First-principles data

r2SCAN molecular dynamics predicts that one impact of a neutral 50 eV Kr atom on pristine Si(100) in the p(2×2) asymmetric-dimer structure (normal incidence, impact parameters 1.79 Å to top-layer Si and 0.84 Å to Si at depth 1.4 Å, slab at 0 K, depth measured from the topmost host atom, positive inward) (remark: one trajectory, not a mean) has a projectile nearest-neighbour distance after 38.1 fs of 1.74 angstrom, a projectile nearest-neighbour distance after 39.6 fs of 1.75 angstrom, a projectile nearest-neighbour distance after 116.7 fs of 2.49 angstrom, a projectile nearest-neighbour distance after 314.7 fs of 2.77 angstrom, a projectile nearest-neighbour distance after 524.7 fs of 3.08 angstrom and a projectile nearest-neighbour distance after 704.7 fs of 4.05 angstrom.